According to r2SCAN, a neutral vacant Ra site (Va(Ra)) in RaB₂SnO₆ [R3̄, no. 148] (periodic cell with 40 atoms) has a mean radial shift ⟨Δr⟩ of the defect's first neighbours (negative if inward) of 0.032 angstrom and a maximum displacement of a host atom from its unrelaxed position of 0.099 angstrom.

According to MACE-MPA-0 (machine-learned potential), Pt3Zn2 [R-3m] has a cell volume per atom of 15 Å3/atom.

At the r2SCAN level, a Ni-for-Al substitution (Ni(Al)) in beta-Al₂TiO₅ [Cmcm, no. 63] (x_Ni = 8.33%) (remark: doubtful: the run may have ended in a false, metastable or unconverged electronic or spin state) shows a cell length a of 3.596 angstrom, a lattice parameter b of 9.384 angstrom, a c-axis length of 9.690 angstrom, an average bond length at the dopant site (6 nearest neighbors) of 1.995 angstrom and a change in cell volume per atom of 0.718 %.

According to r2SCAN, ScHfTaO₆ (1 0 0) [P4₂nm, no. 102] (film 7.2 angstroms in thickness) has an E_vac − E_VBM of 7.9 eV.

At the PBEsol level, Ag₂HgSiSe₄ (1 0 0) [I4̄2m, no. 121] (film 8.8 angstroms in thickness) shows an EA of 5.2 eV.

According to GW (G0W0@HSE06), La3SeO3 [R-3] has a theoretical energy band gap of 1.3 eV.

According to LDA, a Pb-for-Bi substitution (Pb(Bi)) (site 2 of 2) in ordered BiOCl₀.₅Br₀.₅ [P4mm, no. 99] (1 in every 8 substituted) (remark: doubtful: the moment doesn't fit the electron count, so bands are partly filled on this k-mesh) has a total magnetic moment per cell of 0.772 Bohr magnetons and a largest single-site spin moment (m_max) of 0.131 Bohr magnetons.

According to HSE06, Sc₆AsS₅ (0 1 0) [C2/m, no. 12] (film 5.5 angstroms in thickness) (remark: doubtful: it includes the strain energy of another functional's geometry) has an E_surf of 1.0 J/m2.

According to r2SCAN, an As-for-S substitution (As(S)) (next to 2 Cd and 2 Zn) in ordered Cd₀.₂₅Zn₀.₇₅S [P4̄m2, no. 115] (x_As = 12.5%) has a theoretical E_gap (HOMO-LUMO) of 0.000 eV.

According to HISS+SOC, Bi substituting for Sb (site 1 of 2) in In7P2As2Sb3 [I-4m2] (1 in 6) has a theoretical E_gap (HOMO-LUMO) of 0.196 eV.

At the LDA level, HfP₂O₆ClF [P3m1, no. 156] (remark: doubtful) shows a reciprocal of the direction-averaged inverse hole effective mass of 2.515 m_e.

According to HSE06, CsBi₂F₇ (1 0 0) [Cmmm, no. 65] (film 7.3 angstroms in thickness) has an E_vac − E_VBM of 7.3 eV.

According to r2SCAN, ZrSi₂O₆ [C2/c, no. 15] (remark: doubtful) has a reciprocal of the direction-averaged inverse hole effective mass of 2.708 m_e.

At the r2SCAN+D3(BJ) level, HfTaSe [P4/nmm] shows a cell length a of 3.478 angstrom and a c-axis length of 9.782 angstrom.

According to LDA, Al (0 0 1) (film 6.0 angstroms in thickness) has an E_surf of 1.1 J/m2. In the lab, Al (Fm-3m) shows a mean surface energy of 0.98 J/m² (crystal-vapor).

According to PBEsol, AgHgSI [Pmma, no. 51] (remark: doubtful: it relaxed to a cell whose proportions differ from the given one's by over 8%) has a theoretical energy band gap of 1.2 eV.

At the r2SCAN level, an In-for-Zn substitution (In(Zn)) (6-fold site) in ScZn₂ [P6₃/mmc, no. 194] (1 in every 24 substituted) shows a cell length a of 5.244 angstrom, a c-axis length of 8.458 angstrom, an average bond length at the dopant site (6 nearest neighbors) of 2.721 angstrom and a change in cell volume per atom of 1.609 %.

According to PBEsol, TlSe-type In₀.₅Ga₀.₅Se (1 0 0) (film 12.1 angstroms in thickness) has a work function Φ of 5.0 eV.

At the HSE06 level, a neutral Pt-on-Zn antisite in PtZn2Al [P63/mmc] (32-atom cell, from the pure elements) (remark: doubtful: it includes the strain energy of another functional's geometry) shows a formation energy E_f of -0.6 eV.

At the r2SCAN level, C40 TaGe₂ (0001) (film 11.2 angstroms in thickness) shows an E_surf of 1.9 J/m2.

At the HSE06 level, an As-for-Ge substitution (As(Ge)) (site 2 of 7) in SnGe₁₁ [R3, no. 146] (1 in every 44 substituted) shows a DOS within ~0.4 eV of E_F of 0.134 states/eV per atom.

At the SevenNet-0 (machine-learned potential) level, the (010) surface of Ag2GeTe3 [Cc] (13.3 Å film) shows an E_surf of 0.2 J/m2.

At the r2SCAN level, VPd₂Au [R3m, no. 160] shows a ΔH_f of -0.1 eV/atom.

At the sX-LDA level, In₄Al₁₉GeAs₄Sb₂₀ [P3m1, no. 156] (remark: doubtful) shows a largest single-site spin moment (m_max) of 0.000 Bohr magnetons.

According to PET-OMat-S (machine-learned potential), MnRu₅ [P2/m, no. 10] has a cell volume per atom of 14 Å3/atom.

According to PET-OMat-S (machine-learned potential), a Pd-for-Mn substitution (Pd(Mn)) in L12 MnNi₃ (1 in every 8 substituted) has a substitution energy E_sub of 0.8 eV.

At the r2SCAN level, ScPd₄Au₃ (1 0 0) [I4/mmm, no. 139] (film 4.1 angstroms in thickness) shows a work function Φ of 4.9 eV.

At the HSE06 level, the (111) surface of AuCu3-type YTl3 [Pm-3m] (8.1 Å film) shows a work function Φ of 3.8 eV.

At the r2SCAN+D3(BJ) level, InTeS₂ [R3̄m, no. 166] shows a cell volume per atom of 25 Å3/atom.

According to MS-PBEl, BaIrRhSi2 [I-4m2] has a DOS within ~0.4 eV of E_F of 0.274 states/eV per atom.

According to mTASK, BaAg₂GeS₄ (0 1 0) [I222, no. 23] (film 10.3 angstroms in thickness) has an E_vac − E_VBM of 5.3 eV.

At the PBEsol level, KRbReBr6 [F-43m] (remark: not the ground state) shows a transverse elastic wave velocity in the polycrystal of 1.226 km/s, a θ_D from elastic constants of 129.4 K and a reciprocal of the direction-averaged inverse hole effective mass of 1.649 m_e.